When Zr2AlC (R-3m) is calculated with HSEsol, the density of states within about 0.2 eV of the Fermi level is 0.242 states/eV per atom and the mean Fermi velocity is 6.515 10⁵ m/s.
When HfIn2O5 (Cmcm) is calculated with GGA-PBEsol (remark: without LO-TO splitting), the top optical phonon is 741 cm-1.
When a Cu substitutional on Li (site 2 of 2) in hexagonal lithium peroxide (P6_3/mmc) (6.25% Cu) is calculated with r²SCAN (remark: doubtful), the net spin moment of the cell is 2 μB.
When ordered GaP0.2As0.4Sb0.4 (Cm) is calculated with HISS, the calculated smallest direct gap is 1.275 eV.
We ran GGA-PBEsol on WZn2MgN4 (I-42m) (remark: without LO-TO splitting) and found that its top optical phonon is 885 cm-1.
We ran GGA-PBEsol on the (11-20) surface of MgAg3Ga3 (R-3m) (8.3 Å film) and found that its work function is 4.19 eV.
We ran SCAN+rVV10 on a Pb substitutional on In in InScYN3 (Pmmn) (1 in 8) (remark: doubtful: it includes the strain energy of another functional's geometry) and found that its substitution energy is 2.51 eV.
When Ni2MoSi3(11-20) surface (R3m) (7.5 Å film) is calculated with r²SCAN, the surface energy is 1.92 J/m2.
We ran PET-OMat-S (machine-learned potential) on a neutral missing Ti atom in GaTiF6 (R-3) (32-atom cell, from the pure elements) and found that its defect formation energy is 5.57 eV.
When BaIr (Pnma) is calculated with BEEF-vdW, the volume is 31.5 Å³/atom.
When Bi2MnMgS4Br2 (C2/m) is calculated with r²SCAN (remark: not the ground state), the net moment is 0.50 μB/atom.
We ran HISS on a neutral Cu-on-Au antisite (next to 1 Cu, 1 Ni and 6 Sn) in Ni2Au3CuSn6 (P-3m1) (36-atom cell) and found that its density of states within about 0.4 eV of the Fermi level is 0.309 states/eV per atom.
When a P substitutional on N (site 2 of 4) in Ti3Hf2CN4 (I4mm) (1 in 20) is calculated with HISS, the density of states within about 0.4 eV of the Fermi level is 0.290 states/eV per atom.
When a neutral missing Zr atom in TiZrSi (P31m) (27-atom cell) is calculated with LDA, the density of states within about 0.4 eV of the Fermi level is 0.877 states/eV per atom.
When MoV2Ge2 (P4/mbm) is calculated with PET-OMat-S (machine-learned potential), the shear modulus (Hill average) is 68.47 GPa, the Young's modulus (Hill average) is 181.5 GPa, the elastic constant C11 is 255.7 GPa, the elastic constant C12 is 171.7 GPa, the elastic constant C13 is 131.1 GPa and the elastic constant C33 is 204.0 GPa.
We ran GGA-PBEsol on Ta6VHf2C6 (Immm) and found that its volume is 13.0 Å³/atom.